## InGaZnO4 (amorphous), Ga atom (bonded to 4 O; 3.22 Å from the defect) at interstitial H (charge -1; as H on metal; nearest metals Ga at 1.7 Å, Zn at 1.7 Å, Zn at 2.8 Å, Ga at 3.1 Å and Zn at 3.2 Å)
HSE06 on r2SCAN geometries results
remark: such values missed their lab check; a learned potential made the glass; usually not the lowest form at this charge
NQCC C_Q for Ga-71: 13.1 MHz